Calculated properties

B3LYP-D4/C-PCM with no outer waters gives aqueous-phase [MoO(NO3)(OH)2(H2O)2] (distorted octahedral, doublet, ligand bound by 1 O; ligand, in any protonation state: nitrate) a bond length from Mo to the ligand's O of 2.145 Å, a bond length from Mo to oxo of 1.681 Å, a shortest bond length from Mo to hydroxide of 1.915 Å, a longest bond length from Mo to hydroxide of 1.920 Å, a shortest bond length from Mo to water of 2.206 Å and a longest bond length from Mo to water of 2.356 Å.